## P₂O₅ [Fdd2, no. 43]
BSE on r2SCAN results
linear dichroism of the P K edge: 0.51 Mb
depth of the P K edge's first peak under the conduction band by the Bethe-Salpeter equation: 2.2 eV

## BaSn(PO4)2 [C2/m]
BSE on r2SCAN results
linear dichroism of the P K edge: 0.77 Mb
depth of the P K edge's first peak under the conduction band by the Bethe-Salpeter equation: -0.9 eV

## MgZnSi₂P₄ [I-4, no. 82]
BSE on r2SCAN results
linear dichroism of the P K edge: 0.08 Mb
depth of the P K edge's first peak under the conduction band by the Bethe-Salpeter equation: -0.5 eV

## LaZn₂PN₄ [I-42m, no. 121]
BSE on r2SCAN results
linear dichroism of the P K edge: 0.10 Mb
depth of the P K edge's first peak under the conduction band by the Bethe-Salpeter equation: -1.3 eV

## KGaPH [P3m1, no. 156]
BSE on r2SCAN results
linear dichroism of the P K edge: 0.20 Mb
depth of the P K edge's first peak under the conduction band by the Bethe-Salpeter equation: -1.1 eV

## Ba₄P₂O [Cmce, no. 64]
BSE on r2SCAN results
linear dichroism of the P K edge: 0.16 Mb
depth of the P K edge's first peak under the conduction band by the Bethe-Salpeter equation: -4.2 eV

## K₂P₂S₆ [Immm, no. 71]
BSE on r2SCAN results
linear dichroism of the P K edge: 1.05 Mb
depth of the P K edge's first peak under the conduction band by the Bethe-Salpeter equation: 1.3 eV

## CsPbPS₄ [Pnma, no. 62]
BSE on r2SCAN results
linear dichroism of the P K edge: 0.33 Mb
depth of the P K edge's first peak under the conduction band by the Bethe-Salpeter equation: 0.8 eV